Simulation summary

| compound | symmetry | functional | result |
|---|---|---|---|
| In$_3$Sr | Cmcm | r2SCAN | indium 5s occupation number per atom 1.2; occupied In 5s band centre relative to E$_F$ -5.59 eV; indium 5p occupation number per atom 2.2; occupied In 5p band centre relative to E$_F$ -2.89 eV |
| Ir$_2$W | Cmcm | r2SCAN | tungsten 5d occupation number per atom 4.9; occupied W 5d band centre relative to E$_F$ -3.32 eV; iridium 5d occupation number per atom 7.8; occupied Ir 5d band centre relative to E$_F$ -3.72 eV |
| TiNa$_3$CsO$_4$ | P$\bar{1}$ | r2SCAN | cesium 5p occupation number per atom 5.9; occupied Cs 5p band centre relative to the VBM -7.08 eV; titanium 3d occupation number per atom 2.2; occupied Ti 3d band centre relative to the VBM -1.72 eV; oxygen 2p occupation number per atom 5.1; occupied O 2p band centre relative to the VBM -1.06 eV |
| Eu$_2$P$_3$N$_7$ | P$\bar{4}$2$_1$m | r2SCAN | nitrogen 2p occupation number per atom 4.2; occupied N 2p band centre relative to E$_F$ -3.44 eV |
| CuNaRbBr$_4$ | P$\bar{1}$ | r²SCAN+U+rVV10 | rubidium 4p occupation number per atom 6.0; occupied Rb 4p band centre relative to the VBM -9.40 eV; copper 3d occupation number per atom 9.5; occupied Cu 3d band centre relative to the VBM -3.22 eV; bromine 4p occupation number per atom 5.6; occupied Br 4p band centre relative to the VBM -1.34 eV |
| AgAu3Sn2 | Cmcm | r2SCAN | silver 4d occupation number per atom 9.9; occupied Ag 4d band centre relative to E$_F$ -4.16 eV; gold 5d occupation number per atom 9.7; occupied Au 5d band centre relative to E$_F$ -4.96 eV; tin 5s occupation number per atom 1.7; occupied Sn 5s band centre relative to E$_F$ -7.23 eV |
| Pt$_2$Ni$_3$La | Cmmm | r2SCAN | lanthanum 5d occupation number per atom 2.2; occupied La 5d band centre relative to E$_F$ -3.19 eV; lanthanum 4f occupation number per atom 0.2; occupied La 4f band centre relative to E$_F$ -2.08 eV; nickel 3d occupation number per atom 8.8; occupied Ni 3d band centre relative to E$_F$ -1.78 eV |
| SrO$_2$ | I4/mmm | r2SCAN | oxygen 2p occupation number per atom 4.7; occupied O 2p band centre relative to the VBM -3.16 eV |
| LuNaFr$_2$I$_6$ | Fm$\bar{3}$m | r²SCAN+rVV10 | lutetium 5d occupation number per atom 1.9; lutetium 4f occupation number per atom 14; occupied Lu 4f band centre relative to the VBM -4.29 eV; iodine 5p occupation number per atom 5.5; occupied I 5p band centre relative to the VBM -1.25 eV |
| AuPd$_4$Ti$_3$ | Pmma | r2SCAN | titanium 3d occupation number per atom 2.8; occupied Ti 3d band centre relative to E$_F$ -1.97 eV; palladium 4d occupation number per atom 9.3; occupied Pd 4d band centre relative to E$_F$ -3.63 eV; gold 5d occupation number per atom 9.6; occupied Au 5d band centre relative to E$_F$ -5.20 eV |
| Ag$_2$SiF$_7$ | C2/c | r²SCAN+rVV10 | silver 4d occupation number per atom 9.6; occupied Ag 4d band centre relative to the VBM -1.75 eV; silicon 3p occupation number per atom 0.6; occupied Si 3p band centre relative to the VBM -5.58 eV; fluorine 2p occupation number per atom 5.6; occupied F 2p band centre relative to the VBM -3.35 eV |
| Sn$_4$AgRh$_3$La$_2$ | P$\bar{4}$m2 | r2SCAN | silver 4d occupation number per atom 9.7; occupied Ag 4d band centre relative to E$_F$ -5.42 eV; tin 5s occupation number per atom 1.3; occupied Sn 5s band centre relative to E$_F$ -7.76 eV; tin 5p occupation number per atom 2.7; occupied Sn 5p band centre relative to E$_F$ -2.83 eV |
| Co$_5$Mn$_2$SiB$_2$ | P4/mbm | r2SCAN | boron 2p occupation number per atom 2.7; occupied B 2p band centre relative to E$_F$ -4.62 eV |
| Ir$_{19}$Ca$_5$Si$_{12}$ | P$\bar{6}$2m | r2SCAN | iridium 5d occupation number per atom 8.2; occupied Ir 5d band centre relative to E$_F$ -3.24 eV; silicon 3p occupation number per atom 2.9; occupied Si 3p band centre relative to E$_F$ -4.55 eV |
| C$_{10}$H$_{18}$CdO$_9$ | C2/c | r²SCAN+rVV10 | cadmium 4d occupation number per atom 10; occupied Cd 4d band centre relative to the VBM -5.93 eV; hydrogen 1s occupation number per atom 0.5; occupied H 1s band centre relative to the VBM -5.88 eV; carbon 2p occupation number per atom 2.7; occupied C 2p band centre relative to the VBM -4.47 eV |
| Cu$_3$Pd$_3$Mn | P6$_3$/m | r2SCAN | manganese 3d occupation number per atom 5.5; occupied Mn 3d band centre relative to E$_F$ -3.21 eV; palladium 4d occupation number per atom 9.4; occupied Pd 4d band centre relative to E$_F$ -2.87 eV; copper 3d occupation number per atom 9.8; occupied Cu 3d band centre relative to E$_F$ -2.67 eV |
| C$_5$H$_9$N$_2$O$_4$P | P2$_1$ | r²SCAN+rVV10 | carbon 2p occupation number per atom 2.8; occupied C 2p band centre relative to the VBM -5.31 eV; hydrogen 1s occupation number per atom 0.6; occupied H 1s band centre relative to the VBM -7.00 eV; phosphorus 3p occupation number per atom 1.1; occupied P 3p band centre relative to the VBM -5.79 eV |
| Sn$_3$Ta$_{12}$As | Pmmm | r2SCAN | tantalum 5d occupation number per atom 4.1; occupied Ta 5d band centre relative to E$_F$ -1.96 eV; tin 5s occupation number per atom 1.2; occupied Sn 5s band centre relative to E$_F$ -8.69 eV; tin 5p occupation number per atom 3.0; occupied Sn 5p band centre relative to E$_F$ -3.63 eV |
| Sn$_2$Fr$_3$Br$_9$ | P$\bar{3}$m1 | r²SCAN+rVV10 | tin 5s occupation number per atom 1.5; occupied Sn 5s band centre relative to E$_F$ -6.86 eV; tin 5p occupation number per atom 1.8; bromine 4p occupation number per atom 5.4; occupied Br 4p band centre relative to E$_F$ -2.97 eV |
| Fe$_3$WP$_6$O$_{24}$ | R3 | r²SCAN+U | oxygen 2p occupation number per atom 5.0; occupied O 2p band centre relative to E$_F$ -3.03 eV |
| LiSi2O2(AsO4) | C2/c | r2SCAN | oxygen 2p occupation number per atom 5.1; occupied O 2p band centre relative to the VBM -3.74 eV |
| C$_{14}$H$_8$N$_2$O$_9$Ru$_3$ | P$\bar{1}$ | r²SCAN+rVV10 | nitrogen 2p occupation number per atom 3.3; occupied N 2p band centre relative to the VBM -5.38 eV; hydrogen 1s occupation number per atom 0.7; occupied H 1s band centre relative to the VBM -5.46 eV; ruthenium 4d occupation number per atom 7.0; occupied Ru 4d band centre relative to the VBM -2.91 eV |
| Ge$_2$O$_3$ | R$\bar{3}$ | r²SCAN+rVV10 | germanium 4s occupation number per atom 1.1; occupied Ge 4s band centre relative to the VBM -6.33 eV; germanium 4p occupation number per atom 1.1; occupied Ge 4p band centre relative to the VBM -4.76 eV; oxygen 2p occupation number per atom 5.0; occupied O 2p band centre relative to the VBM -4.47 eV |
| Sn$_3$Pd$_2$RuMg$_3$ | P$\bar{6}$2m | r2SCAN | ruthenium 4d occupation number per atom 7.7; occupied Ru 4d band centre relative to E$_F$ -2.30 eV; palladium 4d occupation number per atom 9.5; occupied Pd 4d band centre relative to E$_F$ -3.32 eV; tin 5s occupation number per atom 1.5; occupied Sn 5s band centre relative to E$_F$ -7.84 eV |